First-principles data

- Li4Bi4Se3S in Cm, no. 8: ωB97X (remark: doubtful: it includes the strain energy of another functional's geometry) ΔE_mix vs. P21/m LiBiS and P21/m LiBiSe 1.208 meV per atom
- Li2Bi2SeS in Pm, no. 6: DFT-r2SCAN ΔE_mix vs. P21/m LiBiS and P21/m LiBiSe 1.909 meV per atom